Within r2SCAN+rVV10, Hf(NMe2)4 adsorbed on bare cubic TaN(100), distorted (coverage 0.65 per nm², intact) (remark: the thin slab distorts; the surface is metastable, as it has a lower form) is found to have a shortest N-Ta bond length between adsorbate and surface of 2.30 Å, a shortest Hf-N bond length between adsorbate and surface of 2.06 Å, a largest adsorption-induced change in Hf-N bond length of 0.261 Å, a largest adsorption-induced change in C-N bond length of 0.027 Å and a largest adsorption-induced change in C-H bond length of -0.012 Å.